Computed values

Formula & Symmetry & Case & Theory & Remark & Result \\
\hline
wurtzite AlN with substitutional Ca (4.17% of cations) and substitutional O (4.17% of anions) & - & cell and ions relaxed to zero stress, single Al$_{46}$Ca$_{2}$N$_{46}$O$_{2}$ SQS cell & DFT-HSE06 & not checked against measurements & lattice parameter a 3.131 Å; lattice parameter c 4.987 Å \\
Al$_{2}$O$_{3}$ (amorphous, 7.2 surface OH per nm²) & - & surface Al atom (bonded to 4 O, and to C of the adsorbate; 1.5 Å below the adsorbate-free surface's top heavy atom) beside reacted AlMe3 (split into C2H6Al (on O) and CH3 (on Al)), 0.90 nm⁻² coverage & PBEsol ΔSCF on r2SCAN+rVV10 geometries & its lab check passed, but had no case like this; one small patch, and a learned potential made the glass; the surface is metastable, as it has a lower form; its calibration, in a metal, may not carry over; other products may be lower & Al 2p3/2 XPS peak position on a binding-energy scale zeroed at the adsorbate-free surface's vacuum level and calibrated with one measured line 78.70 eV \\
ZrO$_{2}$:Pb (Pca2₁, 9.38% cation-site substitution, 4.69% of O sites vacant for charge balance) & - & cell and ions relaxed to zero stress, single Zr$_{29}$Pb$_{3}$O$_{61}$ SQS cell, single-domain state, 1 along the long axis, 3 along P measured from the fluorite phase & DFT (LDA) & not checked against measurements & elastic stiffness constant C$_{44}$ 72 GPa; elastic stiffness constant C$_{55}$ 72 GPa; elastic stiffness constant C$_{66}$ 88 GPa \\
non-crystalline Ga-Zn oxide of metal composition Ga:Zn = 1:2 & - & O atom (bonded to 2 Ga and 1 Zn; 3.10 Å from the defect) at an O vacancy holding one H (charge -1; as H on metal; the missing O was bonded to 4 Zn; nearest metals Zn at 1.6 Å, Zn at 1.8 Å, Zn at 1.9 Å, Zn at 2.1 Å and Zn at 2.9 Å) & LAK on r2SCAN geometries & such values missed their lab check; a learned potential made the glass; it may ionize in a larger cell; metals trap two of the electrons, and in HSE06 such forms are almost never as stable as charge +1 & C_Q(¹⁷O) 3.93 MHz \\
Mo(110) with 7.2 × 10¹⁴ Cl atoms/cm² adsorbed onto its 0.5 ML (2×1) phase of threefold-hollow O & - & reaction Cl(g) → Cl(surface), 1.12 nm² supercell & r2SCAN+rVV10 & this method missed its lab check; a rebuilt layer, which a real surface needn't reach & integral reaction energy at this coverage, averaged from zero coverage -3.48 eV \\
free-standing 2H-WTe$_{2}$ monolayer with an adsorbed O atom & - & - & rev-vdW-DF2 & the same atoms are lower as another defect; such values missed their lab check & acceptor level (0/-) above E$_{v}$ 1.35 eV; acceptor level (0/-) below E$_{c}$ -0.25 eV; ε(0/-1) vs. vacuum -3.55 eV \\
face-centered cubic Rh & - & Fuchs–Sondheimer p = 0, no grain-boundary scattering, averaged over orientations & PBEsol + a Boltzmann size-effect model & - & resistivity at 295 K for a film thickness of 5 nm 7.19 μΩ·cm; resistivity at 295 K for a film thickness of 10 nm 5.65 μΩ·cm; resistivity at 295 K for a film thickness of 20 nm 4.84 μΩ·cm; resistivity at 295 K for a film thickness of 50 nm 4.37 μΩ·cm \\
α-cristobalite SiO$_{2}$(101) surface with 4.9 single silanol groups per nm² & - & surface O atom (bonded to Si, and to Hf of the adsorbate; 0.4 Å below the adsorbate-free surface's top heavy atom) beside the adsorbed product of the step O-HfCl3* + iPrOH → O-HfCl2(OiPr)* + HCl (earlier: HfCl4 binds at O-H and loses Cl as HCl), 0.61 nm⁻² coverage & r2SCAN+rVV10 & the product may have lower forms & interatomic distance between bonded O and Si atoms 1.61 Å; distance from surface O to the bonded Hf atom of the adsorbate 1.93 Å \\
gas-phase reaction MoO2Br2 + SiH3OH → MoO(OSiH3)(OH)Br2 & - & second reactant: a molecular model of a lone silanol, in its smallest model; surface modeled: silica & r2SCAN-D4//ωB97X-D3(BJ) & not checked against measurements & enthalpic barrier at 298 K from infinitely separated reactants along the singlet reaction path 47.6 kJ mol⁻¹ \\
(0001) surface of β-Si$_{3}$N$_{4}$ with 6.0 OH and 6.0 NH groups per square nanometre & - & reaction O-H* + Ru(EtCp)2 → O-Ru(EtCp)* + EtCpH (Ru(EtCp)2 = bis(ethylcyclopentadienyl)ruthenium) at a full inhibitor layer of (dimethylamino)trimethylsilane (bound by SiMe3(NMe2) + H* → SiC3H9* + C2H7N; 2.0 per nm²), surface cell area 1.50 nm² & optB88-vdW//r2SCAN+rVV10 & not checked against measurements; an unconfirmed saddle; the slab has a lower form & transition-state energy referenced to the reactants at infinite separation 2.44 eV; transition-state energy relative to the adsorbed state 3.29 eV; ΔE$_{TS}$ = E$_{TS}$(with inhibitor) − E$_{TS}$(without inhibitor), best site on each surface 1.92 eV \\
NTa & P-6m2 & suspended (0001)-oriented film, 1.01 nm in thickness,, 7-atomic-layer slab, Ta termination on both surfaces, 300 K, current ∥ [11-20], atomic-sphere projection & DFT-r2SCAN & magnetic here, unlike the bulk, perhaps spuriously; functionals differ widely on its moments; another spin state competes & ballistic conductance projected onto layer 1 from the top (Ta), normalised to the total 43.2 %; ballistic conductance projected onto layer 2 from the top (N), normalised to the total 1.4 %; ballistic conductance projected onto layer 3 from the top (Ta), normalised to the total 5.1 %; ballistic conductance projected onto layer 4 from the top (N), normalised to the total 0.4 %; ballistic conductance projected onto layer 5 from the top (Ta), normalised to the total 5.1 %; ballistic conductance projected onto layer 6 from the top (N), normalised to the total 1.4 % \\
gas-phase dissociation WCp(CO)⁻ → WCp⁻ + CO & - & - & ωB97M-V//ωB97X-D3(BJ) & not checked against measurements; a ground state's spin is unsure; spin-contaminated; the ion may have a lower form & energy change on dissociation at 0 K 2.50 eV \\
gaseous WH6 & - & name: tungsten hexahydride & ωB97M-V//ωB97X-D3(BJ) & - & proportion of W 5d character in the vertically ionised molecular orbital 66 %; proportion of H 1s character in the vertically ionised molecular orbital 33 %; root-mean-square radius of the orbital emptied on vertical ionisation 1.4 Å \\
amorphous In-Ga-Zn-O (In:Ga:Zn = 2:1:2) & - & O atom (neighbours Zn at 1.93 Å (which has 4 O), In at 2.09 Å (5 O), In at 2.14 Å (6 O); 2.01 Å from the defect) at an O vacancy (charge +2; the missing O was bonded to 2 In and 2 Zn; nearest metals Zn at 1.8 Å, In at 2.3 Å, Zn at 2.9 Å, In at 2.9 Å and Zn at 3.2 Å) & LAK with a full core hole on r2SCAN geometries & such values missed their lab check; a learned potential made the glass & O K-edge absorption onset shift relative to the same atom without the defect -0.02 eV; O K-edge absorption centroid shift relative to the same atom without the defect -0.20 eV \\
clean Si(001)-2×1, strained by +1.5% in its plane & - & reaction P (adatom) + Si (top layer) → P (top layer) + Si (adatom) (an adatom's exchange into the top layer), 2.44 nm² cell & rev-vdW-DF2//r2SCAN+rVV10 & not checked against measurements; a bare dimer is flat rather than buckled in some state; on this stretched face a flat dimer may be lower & reaction energy ΔE 0.56 eV; reaction energy to the product at the most stable site found 0.07 eV \\
amorphous InGaZnO$_{4}$ & - & O atom (bonded to 2 Ga and 1 Zn; 1.68 Å from the defect) at interstitial H (charge -1; as a hydroxyl; nearest metals Zn at 2.6 Å, Ga at 2.7 Å, In at 2.7 Å, Zn at 2.8 Å and Ga at 2.8 Å) & HSE06 on r2SCAN geometries & such values missed their lab check; a learned potential made the glass; metals trap two of the electrons, and in HSE06 such forms are almost never as stable as charge +1 & C_Q(¹⁷O) 4.10 MHz \\